DFT results

AlN, nearest-neighbor V_N–O_N pair, charge -1, spin 1/2, about Cs symmetry, nucleus: Al with 2 N at 2.01 to 2.02 Å and 1 Al at 2.61 Å, with the most spin by DD-PBE0 on HSE06 geometries (remark: the isotropic part lacks core polarization) → a_iso(²⁷Al) 0.36 MHz, axial hyperfine coupling constant b of ²⁷Al with A∥ = a + 2b 17.2 MHz
sapphire (Al2O3), N_O defect, charge +2, spin 1/2, about C1 symmetry, nucleus: Al with 5 O at 1.75 to 2.08 Å and 1 N at 2.06 Å, 2.06 Å from the atom with the most spin by r2SCAN on HSE06 geometries (remark: the isotropic part lacks core polarization) → a_iso(²⁷Al) -10.7 MHz, axial hyperfine coupling constant b of ²⁷Al with A∥ = a + 2b 1.59 MHz